Simulation summary

MS-B86bl gives AlZr2Hf4As2 [Amm2, #38] a V/N of 19.7 Å³ per atom.